Simulation summary

At the r2SCAN+U level, Ni2NaKO4 (P1) (temperature: 300) shows a Γ_4ph/Γ_total of heat-carrying phonons at 300 K (r2SCAN+U, BTE) of 10.0 % and a thermal-conductivity-weighted median phonon mean free path Λ50 at 300 K (Boltzmann transport, r2SCAN with Hubbard U) of 5.5 nm.
At the r2SCAN+U level, V2TiCr2O10 (P21/m) (temperature: 300) shows a Γ_4ph/Γ_total of heat-carrying phonons at 300 K (r2SCAN+U, BTE) of 3.5 % and a thermal-conductivity-weighted median phonon mean free path Λ50 at 300 K (Boltzmann transport, r2SCAN with Hubbard U) of 71.1 nm.